Computed values

crystal  symmetry  system  theory  result
Al₄N₂PAs  R3m, no. 160  -  r2SCAN  N(E) within ~0.4 eV of EF 0.075 states/eV per atom
Zr6Ni2Li3CuAl6  P-6  -  r2SCAN  N(E) within ~0.4 eV of EF 0.526 states/eV per atom; excess enthalpy over a mechanical mixture of P-62m Zr₃NiCu₂Al₃ and P-62m Zr₃NiLi₂Al₃ 1.474 meV per atom
Hf₃Rh₂PdAl₃  P31m, no. 157  neutral Rh on the Al site, 27 atoms per supercell  HSE06  N(E) within ~0.4 eV of EF 0.446 states/eV per atom
Sn2Si6C7Ge  R3m  -  HSE06  N(E) within ~0.4 eV of EF 0.078 states/eV per atom
Ba₂Pt₃ZnSi₄  P-4m2, no. 115  neutral Zn on the Pt site (5-fold site), 30 atoms per supercell  r2SCAN  N(E) within ~0.4 eV of EF 0.417 states/eV per atom
TiFe₂Ir  F-43m, no. 216  -  r2SCAN  N(E) within ~0.4 eV of EF 0.394 states/eV per atom; spin polarization near the Fermi level -5.01 %; max. atomic spin moment ms 3.061 μB
Ru₂Al₃  I4/mmm, no. 139  substitutional vanadium on the Ru site, 1/10 substitution  r2SCAN  N(E) within ~0.4 eV of EF 0.273 states/eV per atom; spin polarization near the Fermi level 5.51 %; net μ_spin per cell 1.516 μB; max. atomic spin moment ms 1.394 μB
Sc2BiO  P4/nmm  neutral Sc vacancy (10-fold site), 32-atom cell  PBEsol  N(E) within ~0.4 eV of EF 0.420 states/eV per atom
Mg₂Pd₃Si  R-3m, no. 166  -  r2SCAN  N(E) within ~0.4 eV of EF 0.241 states/eV per atom
Mg2Ir5B2Ge  P4/mbm  -  r2SCAN  N(E) within ~0.4 eV of EF 0.146 states/eV per atom
Mg5CuZn4  P4/mmm  -  BEEF-vdW  N(E) within ~0.4 eV of EF 0.291 states/eV per atom
B2 TiRu  Pm-3m, no. 221  substitutional Hf on the Ru site, 1/16 substitution  r2SCAN+D3(BJ)-ATM+SOC  N(E) within ~0.4 eV of EF 0.442 states/eV per atom
HfZr17Zn3N3  P1  -  HSE06  N(E) within ~0.4 eV of EF 0.602 states/eV per atom
Mn2ZnGa  P4/mmm  neutral Ga-on-Mn antisite, 32-atom cell  r2SCAN  N(E) within ~0.4 eV of EF 0.530 states/eV per atom; spin polarization near the Fermi level -30.26 %; max. atomic spin moment ms 3.646 μB
Mg₂Ag₅Cu  Pbam, no. 55  neutral native Mg interstitial, 32 atoms per supercell  HSE06  N(E) within ~0.4 eV of EF 0.231 states/eV per atom
Ag₆InGa₈  R-3, no. 148  neutral Ga vacancy (9-fold site), 30 atoms per supercell  vdW-DF-cx  N(E) within ~0.4 eV of EF 0.311 states/eV per atom